Simulation summary

Q: What does r2SCAN give for a substitutional In impurity at the Zn site in cubic ZnTe (in the q = +1 charge state)?
A: The isotropic on-site force constant of In is 7.6 eV/Å².